Q: What does DFT-r2SCAN give for TiRu$_{2}$Al$_{5}$ [Cm]?
A: The mean distance from the Ru site to its 11 nearest neighbours is 2.667 Å.